SrTiO3 (strontium titanate) [P4mm, #99], neutral Sr vacancy, 40 atoms per supercell
functional: GGA-PBE
mean outward relaxation of the nearest neighbours around the defect: 0.080 Å
maximum atomic displacement in the host lattice: 0.099 Å